RPBE at r2SCAN's lattice run on alpha-alumina in R-3c, #167, complex of hafnium at the aluminum position and an oxygen self-interstitial, charge state +2, C1 symmetry finished: d(O–O) at the defect = 1.396 Å